compound & system & theory & remark & result \\
\hline
In-Ga-Zn oxide (amorphous, 5:1:6 metal atomic ratio) & Zn atom (bonded to 4 O; 3.31 Å from the defect) at interstitial H (charge -1; as H on metal; nearest metals Zn at 1.7 Å, In at 1.9 Å, Zn at 2.2 Å, Zn at 3.3 Å and Zn at 3.3 Å) & r2SCAN & not checked against measurements; a learned potential made the glass; usually not the lowest form at this charge; without the cell's charged background, about 0.2 eV higher per unit of positive charge; with the core hole its sign may differ & ΔE$_B$(Zn 1s, initial state) with respect to the pristine-film Zn average 0.41 eV; ΔE$_B$(Zn 1s, initial state) with respect to the same site in the defect-free cell -0.02 eV \\
gaseous Co(allyl) & name: (allyl)cobalt & G0W0@ωB97X-D3(BJ)//ωB97X-D3(BJ) & not checked against measurements & binding energy of occupied level 13 counted down from the HOMO, degenerate levels counted once 14.1 eV; binding energy of occupied level 14 counted down from the HOMO, degenerate levels counted once 15.7 eV; binding energy of occupied level 15 counted down from the HOMO, degenerate levels counted once 18.0 eV; binding energy of occupied level 16 counted down from the HOMO, degenerate levels counted once 21.0 eV; binding energy of occupied level 17 counted down from the HOMO, degenerate levels counted once 24.5 eV \\